| compound | space group | functional | V (MLIP-relaxed) [Å3/atom] | formation energy (MLIP relaxation, no DFT) [eV/atom] | ΔE_hull from MLFF-only structural relaxation [meV/atom] |
|---|---|---|---|---|---|
| LiBeVO4 | Cc, No. 9 | a learned potential, which relaxed it where DFT didn't | 9.81 | -2.567 | 77 |
| Tb2Rh3Pd3Ge8 | R3m, No. 160 | the learned potential PET-OMat, at its own relaxed structure and not DFT's | 18.61 | -0.532 | 133 |